Task: estimate the HSE06 result for NiO2 in P63/mmc, #194.
Answer: calculated energy band gap of an isolated layer 3.24 eV

Q: What does HSE06 give for LaPb6O7Cl in C2/m, #12?
A: The calculated energy band gap of an isolated layer is 3.22 eV.

Task: estimate the HSE06 result for ReLiO2F4 in P-421m, #113.
Answer: calculated energy band gap of an isolated layer 5.03 eV

Q: What does HSE06 give for Au2CaF12 in P-4m2, #115?
A: The calculated energy band gap of an isolated layer is 4.04 eV.

Q: What does HSE06 give for PbLa2Br2 in P-3m1?
A: The calculated energy band gap of an isolated layer is 0.58 eV.

Q: What does HSE06 give for Sn2ZnBaF8 in P-1, #2?
A: The calculated energy band gap of an isolated layer is 5.67 eV.

Task: estimate the HSE06 result for Mo2HfO8 in P-3m1, #164.
Answer: calculated energy band gap of an isolated layer 4.95 eV

Q: What does HSE06 give for YO2H2I in P21/m, #11?
A: The calculated energy band gap of an isolated layer is 3.57 eV.

Q: What does r2SCAN+rVV10 give for ScLaC in Pmmn, #59?
A: The calculated energy band gap of an isolated layer is 0.00 eV.

Q: What does HSE06 give for Mo2TlO2Cl7 in Pmmn, #59?
A: The calculated energy band gap of an isolated layer is 2.53 eV.

Q: What does HSE06 give for Gd2PbBr2 in P-3m1, #164?
A: The calculated energy band gap of an isolated layer is 0.35 eV.

Q: What does HSE06 give for HgInSI in P3m1?
A: The calculated energy band gap of an isolated layer is 1.99 eV.

Task: estimate the r2SCAN+rVV10 result for RhCa2B in R3m, #160.
Answer: calculated energy band gap of an isolated layer 0.00 eV

Task: estimate the HSE06 result for Sc2SeSBr2 in Pmm2, #25.
Answer: calculated energy band gap of an isolated layer 2.71 eV

Task: estimate the HSE06 result for C4H4CdN4O6 in P21/c.
Answer: calculated energy band gap of an isolated layer 3.96 eV

Q: What does HSE06 give for CeTl2Br6 in R-3, #148?
A: The calculated energy band gap of an isolated layer is 2.36 eV.

Task: estimate the r2SCAN+rVV10 result for Nb3Br7Cl in P3m1.
Answer: calculated energy band gap of an isolated layer 0.62 eV and calculated smallest vertical gap between same-spin bands of the free-standing layer 0.92 eV

Task: estimate the HSE06 result for ScAuTe2 in P21/c, #14.
Answer: calculated energy band gap of an isolated layer 1.35 eV

Q: What does HSE06 give for C5H10Ag2N4S2 in P2/c, #13?
A: The calculated energy band gap of an isolated layer is 4.11 eV.

Q: What does HSE06 give for C20H12Ag2O4 in C2/c, #15?
A: The calculated energy band gap of an isolated layer is 3.80 eV.

Task: estimate the r2SCAN+rVV10 result for PtTa2Se4S2 in C2/m, #12.
Answer: calculated energy band gap of an isolated layer 0.00 eV

Q: What does r2SCAN+rVV10 give for Bi4PtIr in P2/m, #10?
A: The calculated energy band gap of an isolated layer is 0.00 eV.

Q: What does r2SCAN+rVV10 give for Nb2CTeSe in P3m1, #156?
A: The calculated energy band gap of an isolated layer is 0.00 eV.

Q: What does HSE06 give for Pt2TeSe3 in C2/m?
A: The calculated energy band gap of an isolated layer is 1.39 eV.

Q: What does HSE06 give for Zr2TeS3 in C2/m, #12?
A: The calculated energy band gap of an isolated layer is 0.56 eV.

Task: estimate the HSE06 result for VYSeS3 in P-1, #2.
Answer: calculated energy band gap of an isolated layer 2.13 eV

Task: estimate the HSE06 result for P2TeS6 in R3, #146.
Answer: calculated energy band gap of an isolated layer 2.30 eV

Task: estimate the r2SCAN+U+rVV10 result for MnGe2Br6 in C2/m, #12.
Answer: calculated energy band gap of an isolated layer 2.91 eV and calculated smallest vertical gap between same-spin bands of the free-standing layer 3.27 eV

Q: What does HSE06 give for C2H6NaO3PSe in P21/c, #14?
A: The calculated energy band gap of an isolated layer is 4.86 eV.

Task: estimate the r2SCAN+rVV10 result for SnTiF6 in P2/c, #13.
Answer: calculated energy band gap of an isolated layer 3.63 eV, calculated Eg,dir (monolayer) 3.66 eV and calculated energy gap of an isolated layer including spin–orbit effects 3.62 eV

Task: estimate the HSE06 result for SnBS3 in P21/c, #14.
Answer: calculated energy band gap of an isolated layer 2.86 eV

Q: What does r2SCAN+rVV10 give for BiTaTi in P4/nmm, #129?
A: The calculated energy band gap of an isolated layer is 0.00 eV.